Calculations on a suspended (111)-oriented film, 0.41 nm in thickness, of cobalt aluminide (No. 221) (5 atomic layers, Al-terminated on both sides, T = 300 K, transport along [10-1]) with r²SCAN on rescaled PBEsol geometries (remark: not checked against measurements) yield a G_ball/W of 4.95 G₀/nm, a conductance per unit cross-section in the ballistic limit of 0.942 ×10¹⁵ S/m², a ratio of ballistic conductance per cross-sectional area to that of the bulk of 2.48 and a fraction of bulk conductivity at the same constant scattering time of 1.43. With harmonic transition-state theory on r²SCAN+rVV10//rev-vdW-DF2, we obtain for CH3N(ads) → CH3(ads) + N(ads) on the Co(0001) surface (remark: the same calculation in rev-vdW-DF2 missed its lab check on barriers) a log10(k1/s⁻¹), forward step, T = 200 °C of -5.1, a log10(k1/s⁻¹), forward step, T = 300 °C of -1.9, a log10(k1/s⁻¹), forward step, T = 400 °C of 0.4 and a base-10 logarithm of the per-site reverse rate constant in s⁻¹ at 300 °C and unit coverages of 0.0. With r²SCAN-D4//ωB97X-D3(BJ), we obtain for gaseous HNEtMe (name: ethylmethylamine) (remark: this method's mean absolute error is over its lab check's limit) a vertical ionisation energy (VIE) of 8.54 eV. With RPBE//rev-vdW-DF2, we obtain for CHNH* → CNH* + H* on the Si-terminated C54-TiSi2(111) surface an ETS − EIS, with the adsorbed reactant as initial state of 1.63 eV. With DD-PBE0 on HSE06 geometries, we obtain for the O_i–Zn_Si center in silicon (charge -1, spin 1/2, about Cs symmetry, nucleus: Si with 3 Si at 2.33 to 2.36 Å and 1 Zn at 2.36 Å, 3.46 Å from the atom with the most spin) a net spin within the atom's Voronoi cell of 0.136 electrons. With RPBE at r²SCAN's lattice, we obtain for a Mg_Si center in β-silicon nitride (charge -1, Cs symmetry, local vibrational mode: the 3rd highest of 3, mostly of atoms other than the defect's Mg, in a phonon gap) (remark: its lab check passed, but had no case like this; may lie within the host's longitudinal optical band) a wave number within the harmonic approximation of 763 cm-1. With r2SCAN meta-GGA, we obtain for a Ga atom (bonded to 4 O; 2.97 Å from the defect) at interstitial H (charge +1; as a hydroxyl; nearest metals Zn at 2.4 Å, Zn at 2.5 Å, In at 2.8 Å, Ga at 3.0 Å and In at 3.1 Å) in a-InGaZnO (In:Ga:Zn = 2:1:2) (remark: such values missed their lab check; a learned potential made the glass) a ⁷¹Ga quadrupole coupling constant (C_Q) of -10.4 MHz and a η (EFG) of 0.30. With optB88-vdW//r²SCAN+rVV10, we obtain for (cyclopentadienyl)tris(dimethylamido)hafnium adsorbed on a full inhibitor layer of trichloro(propyl)silane (bound by Si(nPr)Cl3 → SiC3H7Cl2* + Cl*; 2.0 per nm²) on bare Cu(111) (1.48 nm² cell) (remark: not checked against measurements) a molecular adsorption energy (negative if bound) of -1.06 eV.